DFT results

Within optB86b-vdW on r2SCAN geometries, Ir diffusion by exchange with a vacancy in Al2 Pt1 [#225] (substituting for Al, as a complex with a vacant Al site) (remark: not checked against measurements) is found to have a solute–vacancy binding energy (positive = attractive) of 0.95 eV.
Within r2SCAN+rVV10, acetylacetone (enol) adsorbed on bare β-Si3N4(10-10) (coverage 0.76 per nm², reacted: split into C5H7O2 (on Si) and H (on N), 1 O-H bond opened) (remark: not checked against measurements; other products may be lower) is found to have a reaction energy for chemisorption from the gas, with reaction at the surface (negative = exothermic) of -5.93 eV.
Within DD-PBE0 on r2SCAN geometries, an additional cobalt atom in the amorphous GeS2 matrix (average of the lowest-energy sites of the cells) (remark: not checked against measurements; a learned potential made the glass; the guest binds to a flaw of the glass in some cells) is found to have an ε(2+/+) − E_v of 0.45 eV, an ε(+/0) − E_v of 0.71 eV and an ε(0/-) − E_v of 1.94 eV.
Within rev-vdW-DF2, a 4-atom bismuth cluster supported on the bare (10-10) surface of wurtzite ZnO (lowest-energy geometry found, no chemical reaction with the support) (remark: the same calculation in r2SCAN+rVV10 missed its lab check) is found to have an energy released per atom when isolated adatoms aggregate into the cluster (positive if exothermic) of 0.93 eV, an energy to remove one atom from the cluster as an isolated adatom of 1.38 eV, an average energy per atom needed to remove all atoms of the cluster from the surface to vacuum as free atoms of 2.70 eV and an energy required to break up into separate 2- and 2-atom clusters on the surface of 0.84 eV.